Computed values

Within ωB97M-V/SMD//B3LYP-D4, the aqueous cleavage of the Zn-O bond of Zn(OH)(H2O)2-OSn(OH)3 (a cluster model of an oxide of In, Ga, Zn or Sn, such as IGZO or ITO) by HF with H3O⁺ (3 additional explicit water molecules, 1 M preassociated etchant, incoming ligand binds to the metal first) (remark: this method missed its lab check; the metal has fewer neighbors than in many solids, so may react far more easily than its film; the metal may hold too few waters; ωB97M-V's barriers on metals are below measured ones; forms with a further bridge, which can be much lower, were left out) is found to have a gas-phase electronic energy term in the Gibbs free energy barrier ΔG‡ at 25 °C of 59.0 kJ mol⁻¹, a continuum solvation contribution to the Gibbs energy of activation at 25 °C of -6.5 kJ mol⁻¹, a ΔZPE term of the free-energy barrier ΔG‡ at 25 °C of -7.8 kJ mol⁻¹, a thermal enthalpy term ΔH‡_therm of the Gibbs energy of activation at 25 °C of -2.2 kJ mol⁻¹ and an entropic barrier −TΔS‡ at 25 °C of 2.9 kJ mol⁻¹. Within PBEsol on HSE06 geometries, gold at the silicon position (AuSi) in 4H-silicon carbide (4H polytype, charge -2, spin 1/2, on the hexagonal site of Si, about Cs symmetry, nucleus: Si with 4 C at 1.80 to 1.91 Å, 3.07 Å from the atom with the most spin, mean of 2 alike) is found to have a ∫(ρ↑ − ρ↓) dV over the atom's Voronoi cell of 0.010 electrons. the P42/mnm phase of SnO2 in which sulfur substitutes for 1.04% of the oxygen atoms (5.7×10²⁰ dopants per cm³) (periodic array of neutral dopants, at the undoped r2SCAN lattice, a competing form, site symmetry mm2) was studied in r2SCAN meta-GGA (remark: not checked against measurements), where its energy relative to the preferred form with site symmetry m equals 0.05 eV, its mean bond distance between the sulfur atom and its first neighbours equals 2.309 Å, its shortest S nearest-neighbor distance equals 2.288 Å, its largest first-shell S–neighbor separation equals 2.320 Å and its displacement Δr of S relative to the host lattice site equals 0.08 Å. Within HSE06 on r²SCAN+rVV10 geometries, wurtzite-type Al0.67Sc0.33N with zinc substituted on 2.08% and silicon on 2.08% of the cation sites (no applied stress, one quasirandom Al30Sc16SiZnN48 supercell, lowest-energy route found for polarity inversion of 48 f.u., path unconstrained) is found to have a computed electronic band gap (at the transition state) of 4.01 eV. Within RPBE, a lone Hf adatom at a step of Rh(100) whose edge runs along a close-packed row (remark: the same calculation in r2SCAN+rVV10 missed its lab check on metal adatoms) is found to have an E_ads at the step foot (vs. free atom, negative = bound) of -7.970 eV. Within transition-state theory on rev-vdW-DF2//r²SCAN+rVV10, the etch step (*Ge)GeF3 + HF(g) + HF(g) → *GeH + GeF4(g) + HF(g) (HF breaking the last Ge-Ge back bond, with a second HF as the proton's relay; once the site has reacted with 2 HF) on Ge(111) with a monolayer of H (one on each outermost Ge atom) (in-plane cell area of 1.25 nm²) (remark: r2SCAN+rVV10 missed its lab check on barriers; other bonds change too; the products lie above the transition state) is found to have a log10 of the rate constant in s⁻¹ for passage from the adsorbed state through the TS at 25 °C of -19.8, a log10 of the rate constant in s⁻¹ for passage from the adsorbed state through the TS at 250 °C of -6.6 and a log10 of the rate constant in s⁻¹ for passage from the adsorbed state through the TS at 600 °C of 0.5. An O atom (bonded to 4 In; 3.75 Å from the defect) at an O vacancy (charge 0; the missing O was bonded to 3 In; nearest metals In at 1.8 Å, In at 2.0 Å, In at 2.6 Å, In at 3.5 Å and In at 3.8 Å) in In2O3 (amorphous) was studied in LAK on r²SCAN geometries (remark: such values missed their lab check; a learned potential made the glass; the structure isn't a minimum in HSE06), where its C_Q(¹⁷O) equals 3.42 MHz. Within r²SCAN+rVV10, a single Nb adatom on monolayer 1T-SnS2 (remark: this method missed its lab check on metal adatoms) is found to have an energy change on adsorbing an isolated atom on the surface (negative if bound) of -5.765 eV. Within r²SCAN ΔSCF on HSE06 geometries, a Hf atom (bonded to 6 O at 2.02 to 2.81 Å; 3.1 Å from the defect's centre; 1.1 Å into the monoclinic HfO2 from the interface) at an O vacancy (charge -2; 3.4 Å into the monoclinic HfO2 from the interface) in a stack of HfO2 (monoclinic, (001) orientation) on SiO2 (amorphous) (remark: atoms' shifts narrowly missed their lab check; one small model of the interface; the frozen core made Hf's shifts 21% too large in test molecules) is found to have a ΔE_B(Hf 4f) relative to the same atom in the defect-free system of -1.36 eV. Within r2SCAN meta-GGA, bismuth at the [1-10] tilt Σ3 (111) symmetric coincidence-site-lattice grain boundary in BCC Mo (one solute per 0.69 nm² of boundary area) (remark: not checked against measurements) is found to have an E_seg^FS (substitutional site in bulk Mo → most stable site on either fracture surface, negative = bound) of -4.56 eV. Within r2SCAN meta-GGA, the 14 O atoms (those within 4 Å of the defect) at an O vacancy holding one H (charge +1; as H on metal; the missing O was bonded to 3 In and 1 Zn; nearest metals In at 2.3 Å, In at 2.4 Å, In at 2.4 Å, Zn at 2.7 Å and In at 2.9 Å) in amorphous In-Zn oxide (In:Zn = 2:1) (remark: not checked against measurements; a learned potential made the glass; the structure isn't a minimum in HSE06; includes a lasting rearrangement of the glass; without the cell's charged background, about 0.2 eV higher per unit of positive charge) is found to have a mean O 1s binding energy shift in the initial-state approximation, relative to the same atoms without the defect of -0.17 eV. Within r2SCAN meta-GGA, diplatinum silicide (I4/mmm, No. 139) (tensile axis ∥ [001], all other σ_ij = 0) is found to have a tensile stress (true) at 1% extension of 1.70 GPa, a tensile stress (true) at 2.5% extension of 4.33 GPa, a tensile stress (true) at 5% extension of 8.45 GPa, a tensile stress (true) at 7.5% extension of 12.0 GPa, a tensile stress (true) at 10% extension of 15.4 GPa and a tensile stress (true) at 12.5% extension of 18.7 GPa.